Calculated properties

According to PBEsol, Nb4Au3 (space group P6/mmm) has a minimum optical phonon frequency ω_min at the Γ point (imaginary modes negative) of 34.28 cm^-1.

According to B1WC, Rb2MnBr4 (space group Fmmm) (under uniaxial strain of +2% in the [001] direction) has a magnetization M of 0.00 Bohr magnetons per atom.

At the rev-vdW-DF2 level, Al6Se5S (space group P3m1) (ε_biax = +3% in the (0001) plane) shows a calculated bandgap energy of 0.99 eV.

According to HSE06+D3(BJ), Hf4VSSe9 (space group P3m1) has a heat of formation of -1.38 eV per atom.

At the r2SCAN level, Mg4Zn3CdSe8 (space group C2) (under uniaxial strain of +4.5% in the [001] direction) shows a harmonic average of the effective mass of holes over crystal directions of 0.436 m₀, an energy relative to the unstrained structure of 8.172 meV per atom and a uniaxial stress (tension positive) of 2.325 GPa.

According to PBEsol, Sc2CoPb (space group P4/mmm) has an average Fermi velocity of 4.215 10⁵ m/s, a spin polarisation of the electronic states near the Fermi level of -2.33 %, a MAE (positive for easy axis) of 0.000 meV per atom, an E_MCA/V (easy axis positive) of -0.001 MJ/m³ and an element-resolved orbital moment for the most magnetic element of 0.035 μB.

According to PET-OMat-S (machine-learned potential), A15 Zr3Sn (space group Pm-3n) has a longitudinal sound velocity vl (polycrystalline) of 4.431 km s⁻¹, a polycrystalline transverse sound velocity of 2.216 km s⁻¹ and a Debye characteristic temperature from elastic data of 262.5 K.

According to r²SCAN+D3(BJ), CuNCO (space group P2_1/m) has a calculated density of 3.426 g/cc, an average nearest-neighbor distance ⟨dNN⟩ of 1.359 angstrom, a unit-cell edge length a of 3.280 angstrom, a lattice constant b of 5.461 angstrom, a ∠(a, c) of the conventional cell of 90.55 degrees and a mean bond length between the Cu site and its 2 nearest neighbours of 1.856 angstrom.

At the LDA level, D019 MoCo3 (under uniaxial strain of -2% in the [1-100] direction) shows a magnetization M of 0.07 Bohr magnetons per atom.

According to r2SCAN, Na2Ni3O4 (space group Immm) has a calculated density of 5.199 g/cc, an average nearest-neighbor distance ⟨dNN⟩ of 1.976 angstrom, a unit-cell edge length a of 2.821 angstrom, a lattice constant b of 5.143 angstrom, a length of lattice vector c of 12.60 angstrom and a mean bond length between the Ni site and its 4 nearest neighbours of 1.894 angstrom.

According to r2SCAN, Ba2HfGeO6 (space group P4/mmm) has a calculated minimum direct band gap of 2.431 eV.

According to PBEsol, Na2TeO4 (space group Cmcm) (remark: doubtful) has a minimum optical phonon frequency ω_min at the Γ point (imaginary modes negative) of -39.77 cm^-1.

At the PET-MAD-S 1.6 (machine-learned potential) level, ScWF6 (space group Fm-3m) shows a volume of 16.6 Å³ per atom.

According to PBEsol, BaRuCoO6 (space group P-31m) has a heat of formation of -1.40 eV per atom.

At the vdW-DF-C09 level, Ti5Al2C3 (space group R-3m) shows a volume of 13.0 Å³ per atom.

At the r²SCAN+D3(BJ) level, C4H8N10O8 (space group P-1) (ε_biax = -0.8% in the (010) plane) shows a longest C bond length in the first coordination shell of 1.444 angstrom and a (010) out-of-plane strain of 0.742 %.

At the PBEsol level, NaBiS2 (space group R3m) shows a c13 of 21.12 GPa, a c33 of 78.83 GPa, a c44 of 9.62 GPa, a VRH Poisson's ratio of 0.314, a longitudinal sound velocity vl (polycrystalline) of 3.626 km s⁻¹ and a polycrystalline transverse sound velocity of 1.888 km s⁻¹.

At the GAM level, Fe6InGe (space group P4/mmm) shows a heat of formation of -0.02 eV per atom.

At the AM05 level, MgPb3S3Se (space group R3m) (+3% biaxial strain in the (0001) plane) shows a calculated minimum direct band gap of 0.485 eV.

According to HSE06, BaSrMgGa2Sb4 (space group Cm) has a calculated bandgap energy of 0.00 eV.

According to HSE06, AlPO4 (space group Cmcm) (remark: doubtful: two programs disagree under PBEsol) has a heat of formation of -2.75 eV per atom. Experimentally, AlPO4 (phase not stated) has a formation enthalpy of -1733.8 kJ/mol, or -2.9949 eV/atom (single crystal, 298 K).

According to LDA, Na2GeMoN4 (space group I-4) has a me* of 0.72 m₀.

At the rVV10 level, CClN (space group I4mm) (under 4.5 GPa) shows a harmonic average of the effective mass of holes over crystal directions of 1.137 m₀.

At the HSE06 level, BaNiGa2 (space group Cmcm) (+1.12% [001]/[010] shear strain) shows a near-Fermi-level density of states (DOS, window half-width ≈ 0.2 eV) of 0.431 states/eV per atom, an energy relative to the unstrained structure of 0.195 meV per atom and a stress in shear of 0.237 GPa.

At the PBEsol level, Ti3HfO (space group Pm-3m) shows a volume of 14.6 Å³ per atom.

According to PBEsol, VMn2Ge (space group P4/mmm) (ε_biax = -2.4% in the (100) plane) has a magnetization M of 0.22 Bohr magnetons per atom.

At the sX-LDA level, Cs2SiF6 (space group Fm-3m) (ε_biax = +2% in the (111) plane) shows a calculated minimum direct band gap of 9.186 eV.

According to PET-MAD-S 1.6 (machine-learned potential), RhSi2 (space group Fm-3m) (at the lattice parameters of RhGe2) has a longitudinal sound velocity vl (polycrystalline) of 5.016 km s⁻¹, a polycrystalline transverse sound velocity of 1.925 km s⁻¹ and a Debye characteristic temperature from elastic data of 253.4 K.

According to PBEsol, Ta3NbO10 (space group Cm) (ε_biax = -1.6% in the (001) plane) has a volume of 13.5 Å³ per atom.

At the PBEsol level, YCu2BiO2Se2 (space group Cm) shows a me* of 0.33 m₀.

According to PBE0@PBE, HfSn3O8 (space group Cmmm) (-1.5% biaxial strain in the (100) plane) has a calculated bandgap energy of 4.65 eV.

According to PET-MAD-S 1.6 (machine-learned potential), ZnTe (space group P63/mmc) (started as Cmcm) has an E − E(P63/mmc) of 0.00 meV per atom.